DFT results

* rhombohedral TiTaC2 [R-3m, No. 166]: DFT-r2SCAN field gradient Vzz (Ti) 0.52 ×10²¹ V/m², field gradient's asymmetry (Ti) 0.00, quadrupole coupling size (Ti) 3.11 MHz, highest NQR line (Ti) 0.666 MHz, field gradient Vzz (Ta) -2.01 ×10²¹ V/m², field gradient's asymmetry (Ta) 0.00
* orthorhombic MgCr6Ge6 [Amm2, No. 38]: DFT-r2SCAN field gradient Vzz (Mg) -0.67 ×10²¹ V/m², field gradient's asymmetry (Mg) 0.70, quadrupole coupling size (Mg) 3.21 MHz, highest NQR line (Mg) 0.891 MHz
* rhombohedral CaNi6Al12 [R-3m, No. 166]: DFT-r2SCAN field gradient Vzz (Ca) -0.77 ×10²¹ V/m², field gradient's asymmetry (Ca) 0.00, quadrupole coupling size (Ca) 0.760 MHz, highest NQR line (Ca) 0.163 MHz, field gradient Vzz (Ni) 1.07 ×10²¹ V/m², field gradient's asymmetry (Ni) 0.67
* Sr2SnAsP [P21/m]: r2SCAN+rVV10 field gradient Vzz (Sn) -13.7 ×10²¹ V/m², field gradient's asymmetry (Sn) 0.11, field gradient Vzz (As) -20.7 ×10²¹ V/m², field gradient's asymmetry (As) 0.53, quadrupole coupling size (As) 155 MHz, highest NQR line (As) 81.3 MHz
* rhombohedral YNb2Fe9 [R-3m, No. 166]: DFT-r2SCAN field gradient Vzz (Y) 4.34 ×10²¹ V/m², field gradient's asymmetry (Y) 0.00, field gradient Vzz (Nb) 1.17 ×10²¹ V/m², field gradient's asymmetry (Nb) 0.00, quadrupole coupling size (Nb) 9.07 MHz, highest NQR line (Nb) 1.51 MHz
* CsRbSnSe2S [C2/m]: r2SCAN+rVV10 field gradient Vzz (Cs) 5.43 ×10²¹ V/m², field gradient's asymmetry (Cs) 0.24, quadrupole coupling size (Cs) 0.450 MHz, highest NQR line (Cs) 0.096 MHz, field gradient Vzz (Rb) 1.63 ×10²¹ V/m², field gradient's asymmetry (Rb) 0.23
* monoclinic Y2Rh3Ir3B4 [P2/m, No. 10]: DFT-r2SCAN field gradient Vzz (Y) 8.42 ×10²¹ V/m², field gradient's asymmetry (Y) 0.19
* ReP2H8Br6 [Fm-3m]: r2SCAN+rVV10 field gradient Vzz (P) 0.01 ×10²¹ V/m², field gradient's asymmetry (P) 0.00, field gradient Vzz (H) 1.69 ×10²¹ V/m², field gradient's asymmetry (H) 0.00, quadrupole coupling size (H) 0.116 MHz, highest NQR line (H) 0.087 MHz
* trigonal Cs3RbCa2F9 [P-3m1, No. 164]: DFT-r2SCAN field gradient Vzz (Rb) 1.39 ×10²¹ V/m², field gradient's asymmetry (Rb) 0.00, quadrupole coupling size (Rb) 4.50 MHz, highest NQR line (Rb) 2.25 MHz, field gradient Vzz (Ca) -0.20 ×10²¹ V/m², field gradient's asymmetry (Ca) 0.00
* tetragonal Sm4Si2O7Se3 [I4_1/amd, No. 141]: DFT-r2SCAN field gradient Vzz (Si) -2.78 ×10²¹ V/m², field gradient's asymmetry (Si) 0.95
* trigonal CsYSnBr6 [P312, No. 149]: r2SCAN+rVV10 field gradient Vzz (Sn) 0.13 ×10²¹ V/m², field gradient's asymmetry (Sn) 0.00, field gradient Vzz (Br) -10.1 ×10²¹ V/m², field gradient's asymmetry (Br) 0.63, quadrupole coupling size (Br) 75.6 MHz, highest NQR line (Br) 40.2 MHz
* C5H11CoNO7S [P21]: r2SCAN+rVV10 field gradient Vzz (N) -8.46 ×10²¹ V/m², field gradient's asymmetry (N) 0.49, quadrupole coupling size (N) 4.18 MHz, highest NQR line (N) 3.64 MHz, field gradient Vzz (Co) -11.8 ×10²¹ V/m², field gradient's asymmetry (Co) 0.54